Q: What does rVV10 give for ZrSHCl [R3m]?
A: The atomic volume is 17.3 Å^3/atom.